First-principles data

crystal; symmetry; theory; remark; result
Pb₃SSeTe; P2₁/m; PET-MAD-S 1.6 (machine-learned potential); -; "G_VRH 11.76 GPa; Young's modulus (Voigt–Reuss–Hill average) 28.87 GPa; νH 0.228; speed of sound (longitudinal, polycrystalline) 2.221 km/s; polycrystalline transverse sound velocity 1.319 km/s; θD from elastic constants 132.7 K"
WPd₈; I4/mmm; EAM (force field); -; "G_VRH 39.02 GPa; Young's modulus (Voigt–Reuss–Hill average) 108.6 GPa; second-order elastic constant C11 247.8 GPa; second-order elastic constant C12 109.0 GPa; second-order elastic constant C13 150.3 GPa; second-order elastic constant C33 187.8 GPa"
Na2Sb2Se3S; Pm; PET-OMat-S (machine-learned potential); -; "G_VRH 19.03 GPa; Young's modulus (Voigt–Reuss–Hill average) 47.77 GPa; Γ-point frequency of the computational cell's topmost phonon branch 210.7 1/cm; alloy formation enthalpy from the R-3m parent compounds NaSbSe₂ and NaSbS₂ 4.263 meV/atom; νH 0.255; speed of sound (longitudinal, polycrystalline) 3.584 km/s"
NaHgPbSb; F-43m; vdW-DF3-opt2; -; "G_VRH 9.58 GPa; Young's modulus (Voigt–Reuss–Hill average) 26.40 GPa; second-order elastic constant C11 50.65 GPa; second-order elastic constant C12 28.52 GPa; second-order elastic constant C44 8.71 GPa"
Hf₃Zr₄Sc₅Co₂Bi₄; Amm2; MACE-MPA-0 (machine-learned potential); -; "G_VRH 44.41 GPa; Young's modulus (Voigt–Reuss–Hill average) 114.6 GPa; Γ-point frequency of the computational cell's topmost phonon branch 229.3 1/cm; alloy formation enthalpy from the Amm2 parent compounds Hf₄Zr₂CoBi₂ and Zr₂Sc₄CoBi₂ 45.56 meV/atom; νH 0.290; speed of sound (longitudinal, polycrystalline) 4.150 km/s"
Sb₂Te₅; C2/m; MACE-MPA-0+D3(BJ) (machine-learned potential); doubtful: it relaxed to a cell whose proportions differ from the given one's by over 8%; "G_VRH 9.42 GPa; Young's modulus (Voigt–Reuss–Hill average) 24.81 GPa; νH 0.317"
Nb₄W₃Mo₄; C2/m; PET-OMAD-S (machine-learned potential); -; "G_VRH 77.68 GPa; Young's modulus (Voigt–Reuss–Hill average) 209.2 GPa; νH 0.347; speed of sound (longitudinal, polycrystalline) 5.205 km/s; polycrystalline transverse sound velocity 2.521 km/s; θD from elastic constants 333.7 K"
FeCoPtNi; R3m; MACE-MPA-0 (machine-learned potential); doubtful: the cell is unstable against strain in DFT; "G_VRH 74.23 GPa; Young's modulus (Voigt–Reuss–Hill average) 197.0 GPa; second-order elastic constant C11 333.9 GPa; second-order elastic constant C12 143.0 GPa; second-order elastic constant C13 109.4 GPa; second-order elastic constant C33 321.5 GPa"
TiCo₂NiSi₂; P2₁/m; MACE-MPA-0 (machine-learned potential); -; "G_VRH 70.57 GPa; Young's modulus (Voigt–Reuss–Hill average) 188.8 GPa; νH 0.338; speed of sound (longitudinal, polycrystalline) 6.683 km/s; polycrystalline transverse sound velocity 3.305 km/s; θD from elastic constants 482.2 K"
sodium hexachloropalladate(IV); R-3; rVV10; -; "G_VRH 9.78 GPa; Young's modulus (Voigt–Reuss–Hill average) 25.50 GPa; second-order elastic constant C11 40.24 GPa; second-order elastic constant C12 16.95 GPa; second-order elastic constant C13 14.70 GPa"
ordered ZrTe₁.₅Se₀.₅; Cm; MACE-MPA-0 (machine-learned potential); -; "G_VRH 27.70 GPa; Young's modulus (Voigt–Reuss–Hill average) 68.83 GPa; Γ-point frequency of the computational cell's topmost phonon branch 175.1 1/cm; alloy formation enthalpy from the C2/m parent compounds ZrTe₂ and ZrSe₂ 5.674 meV/atom; νH 0.242; speed of sound (longitudinal, polycrystalline) 3.417 km/s"
HfTiCr6C4N4; P-1; SevenNet-l3i5 (machine-learned potential); -; "G_VRH 68.43 GPa; Young's modulus (Voigt–Reuss–Hill average) 186.4 GPa; Γ-point frequency of the computational cell's topmost phonon branch 656.7 1/cm; νH 0.362; speed of sound (longitudinal, polycrystalline) 6.735 km/s; polycrystalline transverse sound velocity 3.130 km/s"